Computed values

Compound	System	Method	Remark	Result
the reaction Ru(Me-amd)2(CO)2* → Ru(Me-amd)2(CO)* + CO* on Ru(10-15)	Me-amd: N,N'-dimethylacetamidinate	harmonic transition-state theory on rev-vdW-DF2	this method missed its lab check on barriers; DFT didn't follow the whole path	log10(k1/s⁻¹), forward step, T = 200 °C 8.1; log10(k1/s⁻¹), forward step, T = 300 °C 8.9; log10(k1/s⁻¹), forward step, T = 400 °C 9.5; 300 °C reverse rate constant per site at unit coverages, log10(k/s⁻¹) -2.1; log10 of the reactive uptake coefficient per gas-surface collision at T = 300 °C 0.0
CHNH2* -> CHNH* + H* on γ-TiAl(110) with Al termination	-	harmonic transition-state theory on RPBE//rev-vdW-DF2	-	log10(k1/s⁻¹), forward step, T = 200 °C 3.2; log10(k1/s⁻¹), forward step, T = 300 °C 4.9; log10(k1/s⁻¹), forward step, T = 400 °C 6.1; 300 °C reverse rate constant per site at unit coverages, log10(k/s⁻¹) 0.3
the reaction MoF3* → MoF2* + F* on Si-terminated hexagonal MoSi2(10-11)	-	harmonic transition-state theory on rev-vdW-DF2	this method missed its lab check on barriers; the surface itself rearranges; a bond is so stretched that an adsorbate may be little more than its pieces; the saddle has no imaginary mode on a rigid slab; the barrier may be too low, as DFT didn't follow the whole path; the barrier may be far too high, as the path may not begin at the reactant's lowest pose; the path may not begin at the reactant's pose	log10(k1/s⁻¹), forward step, T = 200 °C 4.3; log10(k1/s⁻¹), forward step, T = 300 °C 5.7; log10(k1/s⁻¹), forward step, T = 400 °C 6.8
H–Si bond cleavage in adsorbed SiH on Ir(211), leaving H* and Si*	-	harmonic transition-state theory on rev-vdW-DF2	this method missed its lab check on barriers	log10(k1/s⁻¹), forward step, T = 200 °C 10.7; log10(k1/s⁻¹), forward step, T = 300 °C 11.1; log10(k1/s⁻¹), forward step, T = 400 °C 11.4; 300 °C reverse rate constant per site at unit coverages, log10(k/s⁻¹) 7.6
dissociation of Ta(NH2)F* into Ta(NH)F* and H* on N-terminated ε-TaN(10-11)	-	harmonic transition-state theory on r²SCAN+rVV10//rev-vdW-DF2	the same calculation in rev-vdW-DF2 missed its lab check on barriers	log10(k1/s⁻¹), forward step, T = 200 °C 5.5; log10(k1/s⁻¹), forward step, T = 300 °C 6.8; log10(k1/s⁻¹), forward step, T = 400 °C 7.8; 300 °C reverse rate constant per site at unit coverages, log10(k/s⁻¹) -2.7
decomposition of surface-bound SiH3OC(CH3)(CHC(CH3)(O)) to adsorbed acetylacetonate and adsorbed SiH3 on rhodium (111)	acac: acetylacetonate	harmonic transition-state theory on RPBE//rev-vdW-DF2	a lower, chelated state may have been missed; the barrier may be far too high, as the path may not begin at the reactant's lowest pose; it probably has a faster way to split; no saddle was found on the path; a reactant or product has no intact minimum; further bonds break past the saddle; the reactant is unbound in this method, so this means little	log10(k1/s⁻¹), forward step, T = 200 °C 13.0; log10(k1/s⁻¹), forward step, T = 300 °C 13.1; log10(k1/s⁻¹), forward step, T = 400 °C 13.1
the reaction Ni(acac)* → Ni(CH3C(O)CHC(CH2)O)* + H* on Ni/Si-terminated NiSi(010) (axes b < a < c)	acac: acetylacetonate	harmonic transition-state theory on RPBE//rev-vdW-DF2	-	log10(k1/s⁻¹), forward step, T = 200 °C 7.2; log10(k1/s⁻¹), forward step, T = 300 °C 8.4; log10(k1/s⁻¹), forward step, T = 400 °C 9.2; 300 °C reverse rate constant per site at unit coverages, log10(k/s⁻¹) 3.4
the reaction CCHC(C)O* → CCC(C)O* + H* on Mo(321)	-	harmonic transition-state theory on r²SCAN+rVV10//rev-vdW-DF2	the same calculation in rev-vdW-DF2 missed its lab check on barriers	log10(k1/s⁻¹), forward step, T = 200 °C 4.8; log10(k1/s⁻¹), forward step, T = 300 °C 6.3; log10(k1/s⁻¹), forward step, T = 400 °C 7.4; 300 °C reverse rate constant per site at unit coverages, log10(k/s⁻¹) 4.4
reaction Al(iPr-amd)Cl* → AlCl* + iPr-amd* on Al-terminated θ-CuAl2(001)	iPr-amd: N,N'-diisopropylacetamidinate	harmonic transition-state theory on r²SCAN+rVV10//rev-vdW-DF2	the same calculation in rev-vdW-DF2 missed its lab check on barriers	log10(k1/s⁻¹), forward step, T = 200 °C 3.5; log10(k1/s⁻¹), forward step, T = 300 °C 5.3; log10(k1/s⁻¹), forward step, T = 400 °C 6.6; 300 °C reverse rate constant per site at unit coverages, log10(k/s⁻¹) 6.8
CH3C(CH2)CH3(ads) → CH3C(CH)CH3(ads) + H(ads) on the Cu(111) surface	-	harmonic transition-state theory on optB88-vdW//rev-vdW-DF2	the same calculation in rev-vdW-DF2 missed its lab check on barriers	log10(k1/s⁻¹), forward step, T = 200 °C -3.1; log10(k1/s⁻¹), forward step, T = 300 °C -0.3; log10(k1/s⁻¹), forward step, T = 400 °C 1.6; 300 °C reverse rate constant per site at unit coverages, log10(k/s⁻¹) 6.1; log10 of the reactive uptake coefficient per gas-surface collision at T = 300 °C -11.3
CH2OH(ads) → CHOH(ads) + H(ads) on RhAl(110) with mixed Al/Rh termination	-	harmonic transition-state theory on RPBE//rev-vdW-DF2	-	log10(k1/s⁻¹), forward step, T = 200 °C 6.0; log10(k1/s⁻¹), forward step, T = 300 °C 7.2; log10(k1/s⁻¹), forward step, T = 400 °C 8.0; 300 °C reverse rate constant per site at unit coverages, log10(k/s⁻¹) 6.4
decomposition of surface-bound Ta(CO)2 to surface-bound Ta(CO) and CO on aluminum-terminated Al3Ta(110)	-	harmonic transition-state theory on r²SCAN+rVV10//rev-vdW-DF2	the same calculation in rev-vdW-DF2 missed its lab check on barriers	log10(k1/s⁻¹), forward step, T = 200 °C -3.5; log10(k1/s⁻¹), forward step, T = 300 °C -0.7; log10(k1/s⁻¹), forward step, T = 400 °C 1.3; 300 °C reverse rate constant per site at unit coverages, log10(k/s⁻¹) 9.5
F atom transfer from adsorbed SiH2F2 to the Si-terminated TaSi2(10-12) surface, leaving SiH2F*	-	harmonic transition-state theory on RPBE//rev-vdW-DF2	-	log10(k1/s⁻¹), forward step, T = 200 °C 6.8; log10(k1/s⁻¹), forward step, T = 300 °C 7.8; log10(k1/s⁻¹), forward step, T = 400 °C 8.5; 300 °C reverse rate constant per site at unit coverages, log10(k/s⁻¹) 7.2; log10 of the reactive uptake coefficient per gas-surface collision at T = 300 °C -8.4